Task: estimate the r²SCAN+rVV10 result for a surface O atom (bonded to Si, and to Si of the adsorbate; 0.5 Å below the adsorbate-free surface's top heavy atom; one of 3 alike) beside the adsorbed product of the step O-H* + (O)2SiCl2* → (O)3SiCl* + HCl (earlier: SiCl4 binds at O-H and loses Cl as HCl, then the grafted group loses Cl as HCl to another O-H) on am-SiO$_2$ with a surface OH concentration of 4.1 per nm² (coverage 0.69 per nm²) (remark: one small patch, and a learned potential made the glass; the surface is metastable, as it has a lower form; the product may have lower forms).
Answer: d(O–Si) 1.65 Å and O–Si bond length to the adsorbate 1.64 Å